Computed values

Within r2SCAN+rVV10, hydroxylated, reconstructed tetragonal SrTiO3(001) with a SrO termination, twofold Sr-bridging OH and lattice OH, after adsorbing 5.0 HF per nm² (1.21 nm² cell) (remark: a rebuilt layer, which a real surface needn't reach; from a provisional projection) is found to have a mean ICOHP of the intact back bonds to Sr, Ti before the modification (surface O bonded to 1 H of the added atoms) of -1.70 eV and a mean ICOHP of the intact back bonds to Sr, Ti after the modification (surface O bonded to 1 H of the added atoms) of -1.09 eV.